First-principles data

Within rev-vdW-DF2, the reaction HCOOH* → HCO* + OH* on Rh(111) precovered with 1.3 hfac per nm² (1.57 nm² cell, hfac: hexafluoroacetylacetonate) (remark: this method missed its lab check on clean surfaces' barriers; the barrier may be too high, as the path starts above the reactants' lowest state; the clean surface's value is doubtful; the clean surface's cell may differ in width) is found to have a coverage-induced shift of the transition-state energy from its clean-surface value, both relative to the gas phase of -0.09 eV.
Within ωB97M-V/SMD//B3LYP-D4, H3O⁺-promoted acid hydrolysis of the Si–N bond at the Si(NH2)2-NH unit of the silicon nitride model ring Si(NH2)2NH(SiH2NH)3 in water (with 3 extra explicit water molecules and 1 M etchant, via an associative route) (remark: this method missed its lab check; the change with temperature is unreliable; probably overstates the barrier, as another protonated group would leave first; ωB97M-V's Si-N barriers are far below those from measured etch rates) is found to have an overall free-energy barrier ΔG‡ (80 °C, largest climb from the reactants or any earlier minimum, even an off-pathway one) of 70.3 kJ mol⁻¹, a log10 of the Eyring rate constant per bond (s⁻¹) at 80 °C and 1 M etchant of 2.5, an overall free-energy barrier ΔG‡ (160 °C, largest climb from the reactants or any earlier minimum, even an off-pathway one) of 71.6 kJ mol⁻¹ and a log10 of the Eyring rate constant per bond (s⁻¹) at 160 °C and 1 M etchant of 4.3.